First-principles data

Si(111), with one H on each top Si atom, band of the symmetric Mo-O stretch of O bonded to Mo (one mode per cell) at the reacting site after the step Si-H* + MoO2Cl2 → Si-MoO2Cl* + HCl, 1.2 nm² cell; DFT-PBEsol (remark: not checked against measurements; the product may have lower forms); infrared intensity I_⊥ (per cell, field perpendicular to the surface plane): 15 km/mol
α-cristobalite SiO₂(101) surface with 4.9 single silanol groups per nm², band of the Si-O stretch of OH bonded to Si (mixed with the motion of the slab's own bonds; the lower in wavenumber of 2 such; one mode per cell) at the reacting site after the step O-H* + Hf(MeCp)2Me(OMe) → O-Hf(MeCp)2(OMe)* + CH4, 1.6 nm² cell; DFT-PBEsol (remark: not checked against measurements; the product may have lower forms); infrared intensity I_⊥ (per cell, field perpendicular to the surface plane): 71 km/mol
(0001) surface of β-Si₃N₄ bearing 6.0 NH₂ and 6.0 NH per square nanometer, band of the C-C stretch of CH bonded to two C and Hf (mixed with the skeletal bend at Hf bonded to five C and three N; the lower in wavenumber of 2 such; one mode per cell) at the reacting site after the step N-H* + HfCp(NMe2)3 → N-Hf(C5H5)(NMe2)2* + HNMe2, 1.5 nm² cell; DFT-PBEsol (remark: not checked against measurements; the product may have lower forms; rough, from few k-points); total in-plane IR intensity per cell (both components added): 0.0 km/mol
Ge(100)-(2×1), with one OH and one H on each dimer, and every OH on the same side of the row, band of the Ge-H stretch of GeH bonded to three Ge (one mode per cell) at the reacting site after the step O-H* + MoO2Cl2 → O-MoO2Cl* + HCl, 1.3 nm² cell; DFT-PBEsol (remark: not checked against measurements; the product may have lower forms; rough, from few k-points); total in-plane IR intensity per cell (both components added): 3.2 km/mol